Relaxed structures from a DFT study of HCl adsorbed on Si-terminated CoSi2(111) precovered with 9.9 Cl per nm²

They can include metastable forms and reference structures, such as a clean host or a free molecule. Learned potentials proposed many of the starting structures, and made any amorphous part.

A slab (Cl12Co36HSi72), relaxed in rev-vdW-DF2 with the first 54 atoms held:
121
Lattice="11.3475 0 0 -5.6737 9.8272 0 0 0 30" pbc="T T F"
Si 0 2.184 6
Si 3.783 2.184 6
Si 7.565 2.184 6
Si -1.891 5.46 6
Si 1.891 5.46 6
Si 5.674 5.46 6
Si -3.782 8.735 6
Si 0 8.735 6
Si 3.783 8.735 6
Co 1.891 1.092 6.772
Co 5.674 1.092 6.772
Co 9.456 1.092 6.772
Co 0 4.368 6.772
Co 3.783 4.368 6.772
Co 7.565 4.368 6.772
Co -1.891 7.643 6.772
Co 1.891 7.643 6.772
Co 5.674 7.643 6.772
Si 0 0 7.544
Si 3.783 0 7.544
Si 7.565 0 7.544
Si -1.891 3.276 7.544
Si 1.891 3.276 7.544
Si 5.674 3.276 7.544
Si -3.783 6.552 7.544
Si 0 6.552 7.544
Si 3.783 6.552 7.544
Si 1.891 1.092 9.088
Si 5.674 1.092 9.088
Si 9.456 1.092 9.088
Si 0 4.368 9.088
Si 3.783 4.368 9.088
Si 7.565 4.368 9.088
Si -1.891 7.643 9.088
Si 1.891 7.643 9.088
Si 5.674 7.643 9.088
Co 0 0 9.861
Co 3.783 0 9.861
Co 7.565 0 9.861
Co -1.891 3.276 9.861
Co 1.891 3.276 9.861
Co 5.674 3.276 9.861
Co -3.783 6.552 9.861
Co 0 6.552 9.861
Co 3.783 6.552 9.861
Si 0 2.184 10.633
Si 3.783 2.184 10.633
Si 7.565 2.184 10.633
Si -1.891 5.46 10.633
Si 1.891 5.46 10.633
Si 5.674 5.46 10.633
Si -3.782 8.735 10.633
Si 0 8.735 10.633
Si 3.783 8.735 10.633
Si 5.664 3.247 12.132
Si -1.881 3.262 12.141
Si 1.86 3.268 12.148
Si 3.767 6.534 12.137
Si 7.581 6.517 12.13
Si -1.889 9.798 12.133
Si 1.879 9.798 12.147
Si 5.67 9.806 12.136
Si -0.012 6.542 12.153
Co -0.036 2.157 13.036
Co 3.749 2.156 13.003
Co 7.552 2.153 12.998
Co -1.893 5.431 13.05
Co 5.649 5.418 12.991
Co 1.854 5.46 12.998
Co -3.785 8.689 13.007
Co 3.757 8.695 12.996
Co -0.013 8.731 13.063
Si 1.869 1.06 13.492
Si 9.447 1.055 13.544
Si 7.561 4.347 13.514
Si 3.744 4.364 13.505
Si 5.682 7.608 13.498
Si 5.655 1.115 13.569
Si 0.014 4.348 13.639
Si -1.878 7.62 13.571
Si 1.889 7.633 13.621
Si 8.282 2.535 15.208
Si 4.47 2.621 15.234
Si 6.39 5.86 15.227
Si 4.521 9.03 15.179
Si 0.771 9.239 15.212
Si 0.66 2.524 15.319
Si -1.161 5.884 15.314
Si 2.502 5.876 15.307
Si -3.038 9.108 15.253
Co 2.609 1.493 15.523
Co 4.459 4.824 15.548
Co 8.3 4.745 15.587
Co 6.434 8.029 15.597
Co 10.161 1.364 15.679
Co 6.331 1.596 15.729
Co -1.077 8.094 15.677
Co 0.663 4.655 15.841
Co 2.593 8.089 15.811
Si 0.783 0.352 16.589
Si 4.395 0.434 16.585
Si -1.321 3.537 16.634
Si 2.67 3.611 16.581
Si 6.343 3.841 16.582
Si -3.037 6.948 16.61
Si 4.52 6.915 16.614
Si 8.905 0.114 17.18
Si 0.749 7.637 17.19
Cl 7.187 1.235 17.791
Cl 0.613 5.605 17.901
Cl 1.069 0.48 18.627
Cl 4.235 0.577 18.632
Cl 2.802 3.532 18.64
Cl 6.304 3.994 18.645
Cl -1.471 3.386 18.698
Cl 4.498 6.67 18.664
Cl -2.976 6.921 18.682
Cl 0.786 8.258 19.184
Cl 3.786 9.695 19.158
H 6.427 8.056 20.376
Cl 6.308 8.081 21.666

A slab (Cl12Co36HSi72), relaxed in rev-vdW-DF2 with the first 54 atoms held:
121
Lattice="11.3475 0 0 -5.6737 9.8272 0 0 0 30" pbc="T T F"
Si 0 2.184 6
Si 3.783 2.184 6
Si 7.565 2.184 6
Si -1.891 5.46 6
Si 1.891 5.46 6
Si 5.674 5.46 6
Si -3.782 8.735 6
Si 0 8.735 6
Si 3.783 8.735 6
Co 1.891 1.092 6.772
Co 5.674 1.092 6.772
Co 9.456 1.092 6.772
Co 0 4.368 6.772
Co 3.783 4.368 6.772
Co 7.565 4.368 6.772
Co -1.891 7.643 6.772
Co 1.891 7.643 6.772
Co 5.674 7.643 6.772
Si 0 0 7.544
Si 3.783 0 7.544
Si 7.565 0 7.544
Si -1.891 3.276 7.544
Si 1.891 3.276 7.544
Si 5.674 3.276 7.544
Si -3.783 6.552 7.544
Si 0 6.552 7.544
Si 3.783 6.552 7.544
Si 1.891 1.092 9.088
Si 5.674 1.092 9.088
Si 9.456 1.092 9.088
Si 0 4.368 9.088
Si 3.783 4.368 9.088
Si 7.565 4.368 9.088
Si -1.891 7.643 9.088
Si 1.891 7.643 9.088
Si 5.674 7.643 9.088
Co 0 0 9.861
Co 3.783 0 9.861
Co 7.565 0 9.861
Co -1.891 3.276 9.861
Co 1.891 3.276 9.861
Co 5.674 3.276 9.861
Co -3.783 6.552 9.861
Co 0 6.552 9.861
Co 3.783 6.552 9.861
Si 0 2.184 10.633
Si 3.783 2.184 10.633
Si 7.565 2.184 10.633
Si -1.891 5.46 10.633
Si 1.891 5.46 10.633
Si 5.674 5.46 10.633
Si -3.782 8.735 10.633
Si 0 8.735 10.633
Si 3.783 8.735 10.633
Si 5.664 3.247 12.131
Si -1.881 3.262 12.141
Si 1.86 3.268 12.149
Si 3.767 6.535 12.137
Si 7.581 6.517 12.129
Si -1.888 9.798 12.133
Si 1.879 9.798 12.147
Si 5.671 9.807 12.135
Si -0.012 6.543 12.153
Co -0.035 2.158 13.037
Co 3.749 2.156 13.003
Co 7.553 2.152 12.999
Co -1.893 5.431 13.05
Co 5.648 5.417 12.99
Co 1.854 5.461 12.999
Co -3.784 8.688 13.006
Co 3.757 8.696 12.995
Co -0.012 8.73 13.063
Si 1.869 1.059 13.493
Si 9.449 1.055 13.546
Si 7.56 4.347 13.513
Si 3.744 4.364 13.505
Si 5.681 7.608 13.495
Si 5.655 1.115 13.568
Si 0.014 4.349 13.639
Si -1.878 7.62 13.572
Si 1.89 7.634 13.623
Si 8.283 2.534 15.207
Si 4.469 2.621 15.234
Si 6.388 5.859 15.226
Si 4.522 9.028 15.179
Si 0.772 9.239 15.213
Si 0.662 2.526 15.32
Si -1.164 5.885 15.314
Si 2.501 5.878 15.31
Si -3.037 9.107 15.252
Co 2.609 1.492 15.525
Co 4.457 4.825 15.549
Co 8.297 4.744 15.585
Co 6.436 8.027 15.588
Co 10.164 1.363 15.682
Co 6.331 1.596 15.726
Co -1.076 8.095 15.679
Co 0.661 4.657 15.842
Co 2.594 8.09 15.815
Si 0.783 0.348 16.584
Si 4.396 0.435 16.587
Si -1.321 3.539 16.627
Si 2.668 3.612 16.579
Si 6.34 3.841 16.581
Si -3.038 6.948 16.614
Si 4.522 6.916 16.618
Si 8.908 0.115 17.185
Si 0.749 7.639 17.193
Cl 7.188 1.238 17.787
Cl 0.611 5.607 17.904
Cl 1.084 0.4 18.626
Cl 4.243 0.591 18.633
Cl 2.792 3.53 18.641
Cl 6.293 3.989 18.643
Cl -1.489 3.4 18.696
Cl 4.514 6.686 18.666
Cl -2.991 6.922 18.679
Cl 0.786 8.262 19.185
Cl 3.783 9.713 19.168
H 0.513 2.32 20.391
Cl 0.688 2.578 21.648

A slab (Cl12Co36HSi72), relaxed in rev-vdW-DF2 with the first 54 atoms held:
121
Lattice="11.3475 0 0 -5.6737 9.8272 0 0 0 30" pbc="T T F"
Si 0 2.184 6
Si 3.783 2.184 6
Si 7.565 2.184 6
Si -1.891 5.46 6
Si 1.891 5.46 6
Si 5.674 5.46 6
Si -3.782 8.735 6
Si 0 8.735 6
Si 3.783 8.735 6
Co 1.891 1.092 6.772
Co 5.674 1.092 6.772
Co 9.456 1.092 6.772
Co 0 4.368 6.772
Co 3.783 4.368 6.772
Co 7.565 4.368 6.772
Co -1.891 7.643 6.772
Co 1.891 7.643 6.772
Co 5.674 7.643 6.772
Si 0 0 7.544
Si 3.783 0 7.544
Si 7.565 0 7.544
Si -1.891 3.276 7.544
Si 1.891 3.276 7.544
Si 5.674 3.276 7.544
Si -3.783 6.552 7.544
Si 0 6.552 7.544
Si 3.783 6.552 7.544
Si 1.891 1.092 9.088
Si 5.674 1.092 9.088
Si 9.456 1.092 9.088
Si 0 4.368 9.088
Si 3.783 4.368 9.088
Si 7.565 4.368 9.088
Si -1.891 7.643 9.088
Si 1.891 7.643 9.088
Si 5.674 7.643 9.088
Co 0 0 9.861
Co 3.783 0 9.861
Co 7.565 0 9.861
Co -1.891 3.276 9.861
Co 1.891 3.276 9.861
Co 5.674 3.276 9.861
Co -3.783 6.552 9.861
Co 0 6.552 9.861
Co 3.783 6.552 9.861
Si 0 2.184 10.633
Si 3.783 2.184 10.633
Si 7.565 2.184 10.633
Si -1.891 5.46 10.633
Si 1.891 5.46 10.633
Si 5.674 5.46 10.633
Si -3.782 8.735 10.633
Si 0 8.735 10.633
Si 3.783 8.735 10.633
Si 5.664 3.247 12.131
Si -1.881 3.262 12.141
Si 1.859 3.268 12.149
Si 3.768 6.535 12.137
Si 7.582 6.517 12.13
Si -1.889 9.798 12.133
Si 1.879 9.798 12.147
Si 5.671 9.807 12.136
Si -0.012 6.542 12.154
Co -0.036 2.158 13.038
Co 3.749 2.156 13.002
Co 7.552 2.152 12.999
Co 5.649 5.418 12.99
Co 1.855 5.461 12.995
Co -3.784 8.689 13.007
Co 3.757 8.696 12.994
Co -1.893 5.431 13.051
Co -0.012 8.73 13.063
Si 1.869 1.06 13.493
Si 9.448 1.055 13.545
Si 7.561 4.348 13.514
Si 3.743 4.364 13.504
Si 5.681 7.608 13.495
Si 5.655 1.115 13.568
Si 0.016 4.349 13.642
Si -1.878 7.62 13.573
Si 1.891 7.633 13.623
Si 8.282 2.535 15.207
Si 4.469 2.621 15.234
Si 6.388 5.861 15.226
Si 4.52 9.028 15.177
Si 0.77 9.238 15.213
Si 0.659 2.525 15.321
Si -1.163 5.884 15.316
Si 2.497 5.874 15.309
Si -3.039 9.108 15.254
Co 2.608 1.493 15.525
Co 4.457 4.825 15.547
Co 8.298 4.745 15.586
Co 6.434 8.029 15.591
Co 10.16 1.363 15.681
Co 6.331 1.595 15.725
Co -1.077 8.094 15.68
Co 0.659 4.653 15.848
Co 2.592 8.087 15.817
Si 0.783 0.35 16.592
Si 4.394 0.434 16.587
Si -1.324 3.536 16.636
Si 2.668 3.612 16.583
Si 6.339 3.843 16.58
Si -3.04 6.949 16.615
Si 4.521 6.915 16.616
Si 8.894 0.114 17.169
Si 0.746 7.634 17.192
Cl 7.184 1.236 17.788
Cl 0.605 5.604 17.908
Cl 1.069 0.454 18.627
Cl 4.242 0.589 18.632
Cl 2.8 3.534 18.643
Cl 6.297 3.983 18.639
Cl -1.483 3.386 18.702
Cl 4.52 6.682 18.665
Cl -2.997 6.927 18.68
Cl 0.778 8.26 19.185
Cl 3.785 9.695 19.166
H 7.923 1.005 20.717
Cl 7.066 1.587 21.5

A slab (Cl12Co36HSi72), relaxed in rev-vdW-DF2 with the first 54 atoms held:
121
Lattice="11.3475 0 0 -5.6737 9.8272 0 0 0 30" pbc="T T F"
Si 0 2.184 6
Si 3.783 2.184 6
Si 7.565 2.184 6
Si -1.891 5.46 6
Si 1.891 5.46 6
Si 5.674 5.46 6
Si -3.782 8.735 6
Si 0 8.735 6
Si 3.783 8.735 6
Co 1.891 1.092 6.772
Co 5.674 1.092 6.772
Co 9.456 1.092 6.772
Co 0 4.368 6.772
Co 3.783 4.368 6.772
Co 7.565 4.368 6.772
Co -1.891 7.643 6.772
Co 1.891 7.643 6.772
Co 5.674 7.643 6.772
Si 0 0 7.544
Si 3.783 0 7.544
Si 7.565 0 7.544
Si -1.891 3.276 7.544
Si 1.891 3.276 7.544
Si 5.674 3.276 7.544
Si -3.783 6.552 7.544
Si 0 6.552 7.544
Si 3.783 6.552 7.544
Si 1.891 1.092 9.088
Si 5.674 1.092 9.088
Si 9.456 1.092 9.088
Si 0 4.368 9.088
Si 3.783 4.368 9.088
Si 7.565 4.368 9.088
Si -1.891 7.643 9.088
Si 1.891 7.643 9.088
Si 5.674 7.643 9.088
Co 0 0 9.861
Co 3.783 0 9.861
Co 7.565 0 9.861
Co -1.891 3.276 9.861
Co 1.891 3.276 9.861
Co 5.674 3.276 9.861
Co -3.783 6.552 9.861
Co 0 6.552 9.861
Co 3.783 6.552 9.861
Si 0 2.184 10.633
Si 3.783 2.184 10.633
Si 7.565 2.184 10.633
Si -1.891 5.46 10.633
Si 1.891 5.46 10.633
Si 5.674 5.46 10.633
Si -3.782 8.735 10.633
Si 0 8.735 10.633
Si 3.783 8.735 10.633
Si 5.664 3.248 12.132
Si -1.882 3.262 12.141
Si 1.86 3.267 12.149
Si 3.767 6.534 12.137
Si 7.581 6.517 12.13
Si -1.889 9.799 12.133
Si 1.879 9.798 12.147
Si 5.67 9.805 12.135
Si -0.012 6.543 12.153
Co -0.036 2.157 13.035
Co 3.749 2.156 13.003
Co 7.552 2.153 12.999
Co -1.894 5.431 13.049
Co 5.648 5.418 12.992
Co 1.854 5.46 12.999
Co -3.785 8.689 13.008
Co 3.757 8.695 12.997
Co -0.013 8.731 13.062
Si 1.869 1.06 13.493
Si 9.447 1.054 13.544
Si 7.56 4.348 13.514
Si 3.744 4.365 13.505
Si 5.682 7.608 13.498
Si 5.655 1.116 13.568
Si 0.013 4.347 13.637
Si -1.878 7.621 13.572
Si 1.889 7.633 13.621
Si 8.282 2.535 15.207
Si 4.47 2.621 15.234
Si 6.389 5.861 15.228
Si 4.522 9.029 15.18
Si 0.772 9.24 15.211
Si 0.659 2.523 15.317
Si -1.161 5.885 15.313
Si 2.502 5.878 15.307
Si -3.038 9.108 15.254
Co 2.61 1.493 15.525
Co 4.459 4.825 15.549
Co 8.3 4.745 15.585
Co 6.435 8.029 15.595
Co 10.161 1.362 15.679
Co 6.331 1.596 15.727
Co -1.075 8.095 15.677
Co 0.664 4.654 15.839
Co 2.594 8.09 15.812
Si 0.785 0.353 16.595
Si 4.396 0.434 16.585
Si -1.321 3.536 16.63
Si 2.665 3.613 16.572
Si 6.343 3.841 16.581
Si -3.035 6.949 16.616
Si 4.521 6.916 16.62
Si 8.906 0.114 17.182
Si 0.751 7.643 17.192
Cl 7.187 1.234 17.789
Cl 0.607 5.606 17.892
Cl 1.069 0.471 18.63
Cl 4.239 0.576 18.632
Cl 2.823 3.531 18.645
Cl 6.307 3.992 18.643
Cl -1.471 3.388 18.694
Cl 4.507 6.677 18.667
Cl -2.987 6.927 18.681
Cl 0.789 8.253 19.186
Cl 3.785 9.699 19.16
H 1.236 4.23 20.533
Cl 0.632 4.731 21.563

A slab (Cl12Co36HSi72), relaxed in rev-vdW-DF2 with the first 54 atoms held:
121
Lattice="11.3475 0 0 -5.6737 9.8272 0 0 0 30" pbc="T T F"
Si 0 2.184 6
Si 3.783 2.184 6
Si 7.565 2.184 6
Si -1.891 5.46 6
Si 1.891 5.46 6
Si 5.674 5.46 6
Si -3.782 8.735 6
Si 0 8.735 6
Si 3.783 8.735 6
Co 1.891 1.092 6.772
Co 5.674 1.092 6.772
Co 9.456 1.092 6.772
Co 0 4.368 6.772
Co 3.783 4.368 6.772
Co 7.565 4.368 6.772
Co -1.891 7.643 6.772
Co 1.891 7.643 6.772
Co 5.674 7.643 6.772
Si 0 0 7.544
Si 3.783 0 7.544
Si 7.565 0 7.544
Si -1.891 3.276 7.544
Si 1.891 3.276 7.544
Si 5.674 3.276 7.544
Si -3.783 6.552 7.544
Si 0 6.552 7.544
Si 3.783 6.552 7.544
Si 1.891 1.092 9.088
Si 5.674 1.092 9.088
Si 9.456 1.092 9.088
Si 0 4.368 9.088
Si 3.783 4.368 9.088
Si 7.565 4.368 9.088
Si -1.891 7.643 9.088
Si 1.891 7.643 9.088
Si 5.674 7.643 9.088
Co 0 0 9.861
Co 3.783 0 9.861
Co 7.565 0 9.861
Co -1.891 3.276 9.861
Co 1.891 3.276 9.861
Co 5.674 3.276 9.861
Co -3.783 6.552 9.861
Co 0 6.552 9.861
Co 3.783 6.552 9.861
Si 0 2.184 10.633
Si 3.783 2.184 10.633
Si 7.565 2.184 10.633
Si -1.891 5.46 10.633
Si 1.891 5.46 10.633
Si 5.674 5.46 10.633
Si -3.782 8.735 10.633
Si 0 8.735 10.633
Si 3.783 8.735 10.633
Si 3.824 0.022 12.184
Si -1.86 3.261 12.176
Si 1.9 3.284 12.176
Si 5.71 3.256 12.175
Si -3.763 6.542 12.173
Si 3.787 6.51 12.17
Si -0.008 6.579 12.178
Si -5.643 9.813 12.177
Si 1.931 9.79 12.178
Co 7.6 2.143 12.921
Co 1.838 5.467 12.938
Co 3.822 8.668 12.92
Co 0.025 2.18 12.985
Co 3.797 2.22 12.969
Co -1.887 5.449 12.979
Co 5.697 5.435 12.956
Co -3.751 8.734 12.96
Co 0.033 8.771 13.007
Si 1.924 1.086 13.631
Si -1.866 7.65 13.63
Si 9.489 1.033 13.662
Si 7.573 4.325 13.664
Si 3.763 4.408 13.664
Si 1.905 7.649 13.738
Si 5.742 7.629 13.729
Si 5.673 1.145 13.752
Si -0.034 4.337 13.761
Si 7.723 1.995 15.22
Si 1.702 5.487 15.191
Si 3.879 8.614 15.189
Si 0.016 2.19 15.341
Si 3.822 2.438 15.292
Si -1.917 5.386 15.289
Si 5.73 5.468 15.263
Si -3.748 8.748 15.303
Si 0.21 8.915 15.339
Co 9.558 0.908 15.933
Co 2 1.175 15.851
Co 7.505 4.162 15.919
Co -1.775 7.68 15.85
Co 3.655 4.763 15.965
Co 5.775 7.619 16.041
Co 5.685 1.435 16.066
Co -0.07 4.328 16.127
Co 2.063 7.586 16.109
Si 3.869 0.07 16.556
Si -3.64 6.471 16.628
Si 0.072 6.678 16.616
Si 0.136 0.047 16.739
Si 1.961 3.362 16.691
Si 9.43 3.064 16.759
Si 5.396 3.615 16.898
Si 2.6 9.46 17.399
Si 3.229 6.297 17.628
Cl 6.57 0.851 18.046
Cl 5.128 7.143 18.19
Cl -0.156 5.344 18.262
Cl -1.915 9.397 18.571
Cl 2.22 2.838 18.683
Cl -3.289 6.308 18.672
Cl 0.506 0.201 18.772
Cl 9.186 2.961 18.827
Cl 5.598 3.767 18.96
Cl 3.104 9.278 19.46
Cl 2.681 5.923 19.594
H 1.114 8.402 20.556
Cl 0.053 7.961 21.169

A slab (Cl11Co36Si72), relaxed in rev-vdW-DF2 with the first 54 atoms held:
119
Lattice="11.3475 0 0 -5.6737 9.8272 0 0 0 30" pbc="T T F"
Si 0 2.184 6
Si 3.783 2.184 6
Si 7.565 2.184 6
Si -1.891 5.46 6
Si 1.891 5.46 6
Si 5.674 5.46 6
Si -3.782 8.735 6
Si 0 8.735 6
Si 3.783 8.735 6
Co 1.891 1.092 6.772
Co 5.674 1.092 6.772
Co 9.456 1.092 6.772
Co 0 4.368 6.772
Co 3.783 4.368 6.772
Co 7.565 4.368 6.772
Co -1.891 7.643 6.772
Co 1.891 7.643 6.772
Co 5.674 7.643 6.772
Si 0 0 7.544
Si 3.783 0 7.544
Si 7.565 0 7.544
Si -1.891 3.276 7.544
Si 1.891 3.276 7.544
Si 5.674 3.276 7.544
Si -3.783 6.552 7.544
Si 0 6.552 7.544
Si 3.783 6.552 7.544
Si 1.891 1.092 9.088
Si 5.674 1.092 9.088
Si 9.456 1.092 9.088
Si 0 4.368 9.088
Si 3.783 4.368 9.088
Si 7.565 4.368 9.088
Si -1.891 7.643 9.088
Si 1.891 7.643 9.088
Si 5.674 7.643 9.088
Co 0 0 9.861
Co 3.783 0 9.861
Co 7.565 0 9.861
Co -1.891 3.276 9.861
Co 1.891 3.276 9.861
Co 5.674 3.276 9.861
Co -3.783 6.552 9.861
Co 0 6.552 9.861
Co 3.783 6.552 9.861
Si 0 2.184 10.633
Si 3.783 2.184 10.633
Si 7.565 2.184 10.633
Si -1.891 5.46 10.633
Si 1.891 5.46 10.633
Si 5.674 5.46 10.633
Si -3.782 8.735 10.633
Si 0 8.735 10.633
Si 3.783 8.735 10.633
Si 3.823 0.024 12.184
Si -1.86 3.26 12.175
Si 1.899 3.284 12.177
Si 5.709 3.256 12.175
Si -3.764 6.542 12.173
Si 3.788 6.509 12.17
Si -0.007 6.579 12.177
Si -5.642 9.814 12.176
Si 1.93 9.79 12.177
Co 7.599 2.143 12.92
Co 1.839 5.468 12.937
Co 3.823 8.668 12.918
Co 0.025 2.18 12.987
Co 3.795 2.222 12.972
Co -1.887 5.448 12.977
Co 5.697 5.434 12.957
Co -3.752 8.735 12.963
Co 0.032 8.772 13.009
Si 1.924 1.086 13.636
Si -1.868 7.649 13.623
Si 9.488 1.033 13.658
Si 7.574 4.325 13.663
Si 3.762 4.41 13.669
Si 5.741 7.629 13.729
Si 1.906 7.651 13.736
Si 5.672 1.147 13.753
Si -0.032 4.338 13.759
Si 7.726 1.998 15.219
Si 1.706 5.489 15.188
Si 3.881 8.618 15.187
Si 0.026 2.192 15.342
Si 3.825 2.441 15.297
Si -1.915 5.388 15.286
Si 5.732 5.467 15.263
Si -3.749 8.747 15.308
Si 0.214 8.92 15.341
Co -1.772 7.681 15.841
Co 9.566 0.912 15.928
Co 2.008 1.173 15.858
Co 7.508 4.166 15.918
Co 3.657 4.769 15.972
Co 5.77 7.615 16.041
Co 5.688 1.438 16.067
Co -0.065 4.331 16.123
Co 2.068 7.591 16.106
Si 3.877 0.064 16.572
Si -3.636 6.476 16.625
Si 0.075 6.682 16.607
Si 0.139 0.045 16.738
Si 1.965 3.364 16.696
Si 9.434 3.066 16.756
Si 5.399 3.617 16.901
Si 2.615 9.463 17.409
Si 3.22 6.307 17.637
Cl 6.586 0.862 18.04
Cl 5.128 7.136 18.194
Cl -0.159 5.351 18.257
Cl -1.886 9.399 18.6
Cl 2.213 2.856 18.695
Cl -3.291 6.312 18.672
Cl 0.533 0.192 18.766
Cl 9.196 2.966 18.825
Cl 5.598 3.769 18.965
Cl 3.124 9.29 19.442
Cl 2.656 5.962 19.607
